compound & system & method & remark & result \\
\hline
α-cristobalite SiO2(101) with 4.9 single silanols per nm² & reaction O-Mn(C5H5)* + N2H4 → O-Mn(NHNH2)* + CpH (co-reactant's ligand exchange; following O-H* + MnCp2 → O-Mn(C5H5)* + CpH; the grafted Mn is bonded to one O and one OH of the surface), 1.63 nm² cell & r2SCAN+rVV10 & other bonds change too; the reference surface isn't in its lowest form & difference in zero-point energy between the separated products and the separated reactants (products minus reactants) 0.06 eV \\
otherwise clean Ge(001)-2×1, strained by −1.5% in its plane & reaction SiH2Cl* → SiH2* + Cl* (decomposition of an adsorbed fragment; the group's Cl moves to a surface Ge atom that is three or more bonds from its site, and its Si atom bonds to a surface Ge atom that is two bonds from its site) at the two atoms of one dimer (Ge-SiH2Cl and Ge-Cl), 2.48 nm² cell & r2SCAN+rVV10 & a state with two lone dangling bonds may have a lower, spin-polarized form; the reference surface relaxed to a lower form & change in the calculated reaction energy on including ZPE -0.01 eV \\
β-Si₃N₄(0001) with NH₂ and NH coverages of 6.0 and 6.0 nm⁻² & etch step (*N)2(*NH)Ti(NH2) + HF(g) → (*N)2(*NH)TiF + NH3(g) (HF replacing NH2; Ti in place of the reacting Si atom), periodic slab with a lateral area of 1.50 nm² & r2SCAN+rVV10 & - & zero-point correction ΔE_ZPE to the energy of reaction from isolated reactants to isolated products 0.07 eV \\
(110) face of GaAs with no preadsorbed species & etch step *GaF + HF(g) → *GaF-F + H (on 1 As) (HF splitting its H-F bond; once the site has reacted with 1 HF), periodic slab with a lateral area of 1.35 nm² & r2SCAN+rVV10 & other bonds change too; the product isn't quite the equation's & ZPE correction to ΔE_rxn (product relative to separated reactants) -0.01 eV \\